Simulation summary

According to PBEsol, a 4-atom Cu cluster on Si(100)-(2×1), with one H on each dimer atom (lowest form found, unreacted with the surface) (remark: the same calculation in r2SCAN+rVV10 missed its lab check; an atom lies within the surface; includes the cost of raising sunken adatoms to the surface; rests on an intact structure that is metastable against reacting with the surface; the flat form isn't level) has a binding energy per atom against isolated adatoms (positive if bound) of 0.39 eV and an energy to detach one atom as an isolated adatom of 0.71 eV. At the RPBE level, a 2-atom Rh cluster on bare TiN(100) (lowest form found, unreacted with the surface) (remark: the same calculation in r2SCAN+rVV10 missed its lab check) shows a binding energy per atom against isolated adatoms (positive if bound) of 0.25 eV, an energy to detach one atom as an isolated adatom of 0.51 eV, an energy per atom relative to the bulk metal of 1.51 eV and a binding energy per atom against free atoms (positive if bound) of 3.48 eV.